Computed values

Crystal, Case, Functional, Result
the second intermediate in the aqueous oxidation of the Si-Ge bond of SiH(GeH3)(OH)-GeH3 (a cluster model of SiGe) by peracetic acid, "3 further explicit waters, etchant at 1 mol/L, multistep oxidation; at this point: adduct", ωB97M-V/SMD//B3LYP-D4, Wiberg index of the scissile Si–Ge bond to the leaving group 0.96; IAO charge on the central Si atom 0.69 e; partial charge on the leaving germanium from intrinsic atomic orbital analysis 0.22 e
first transition state in the aqueous oxidation of the Si-Ge bond of SiH(OH)2-GeH3 (a cluster model of SiGe) by HO2⁻, "3 further explicit waters, etchant at 1 mol/L, multistep oxidation; at this point: Si-O forms", ωB97M-V/SMD//B3LYP-D4, Wiberg index of the scissile Si–Ge bond to the leaving group 0.88; IAO charge on the central Si atom 1.26 e; partial charge on the leaving germanium from intrinsic atomic orbital analysis 0.12 e; Si-O WBO (bond being formed) 0.18
first activated complex in the rupture of the Si-Ge bond of the SiGe model cluster Si(GeH3)3-GeH3 by the F⁻ anion in aqueous medium, "3 further explicit waters, etchant at 1 mol/L, associative path; at this point: Si-F forms", ωB97M-V/SMD//B3LYP-D4, Wiberg index of the scissile Si–Ge bond to the leaving group 0.96; IAO charge on the central Si atom 0.23 e; partial charge on the leaving germanium from intrinsic atomic orbital analysis 0.24 e; Si-F WBO (bond being formed) 0.17
second transition state in the aqueous cleavage of the Si-Ge bond of Si(OSiH3)2(GeH3)-GeH3 (a cluster model of SiGe under its native oxide) by F⁻, "3 further explicit waters, etchant at 1 mol/L, associative path; at this point: Si-Ge breaks", ωB97M-V/SMD//B3LYP-D4, Wiberg index of the scissile Si–Ge bond to the leaving group 0.30; IAO charge on the central Si atom 1.47 e; partial charge on the leaving germanium from intrinsic atomic orbital analysis -0.27 e
first transition state in the aqueous oxidation of the Si-Ge bond of SiH(GeH3)2-GeH3 (a cluster model of SiGe) by peracetic acid, "3 further explicit waters, etchant at 1 mol/L, multistep oxidation; at this point: Si-O forms and 2 H transfers", ωB97M-V/SMD//B3LYP-D4, Wiberg index of the scissile Si–Ge bond to the leaving group 0.94; IAO charge on the central Si atom 0.35 e; partial charge on the leaving germanium from intrinsic atomic orbital analysis 0.20 e; Si-O WBO (bond being formed) 0.24
intermediate in the aqueous oxidation of the Si-Ge bond of SiHF2-GeH3 (a cluster model of SiGe) by HO2⁻, "3 further explicit waters, etchant at 1 mol/L, multistep oxidation; at this point: adduct", ωB97M-V/SMD//B3LYP-D4, Wiberg index of the scissile Si–Ge bond to the leaving group 0.86; IAO charge on the central Si atom 1.36 e; partial charge on the leaving germanium from intrinsic atomic orbital analysis 0.12 e; Si–O Wiberg index for the newly created bond 0.53
second TS of hydrolytic Si–Ge bond scission by H2O in aqueous SiH2(OH)-Ge(SiH3)3 (a molecular model of SiGe), "3 further explicit waters, in pure water, associative path; at this point: Si-Ge breaks and H transfer", ωB97M-V/SMD//B3LYP-D4, Wiberg index of the scissile Si–Ge bond to the leaving group 0.18; IAO charge on the central Si atom 1.31 e; partial charge on the leaving germanium from intrinsic atomic orbital analysis -0.58 e
first transition state in the aqueous oxidation of the Si-Ge bond of Si(GeH3)(OH)2-GeH3 (a cluster model of SiGe) by H2O2 with H3O⁺, "3 further explicit waters, etchant at 1 mol/L, its parts already together, multistep oxidation; at this point: Si-O forms and 2 H transfers", ωB97M-V/SMD//B3LYP-D4, Wiberg index of the scissile Si–Ge bond to the leaving group 0.92; IAO charge on the central Si atom 1.07 e; partial charge on the leaving germanium from intrinsic atomic orbital analysis 0.18 e; Si-O WBO (bond being formed) 0.22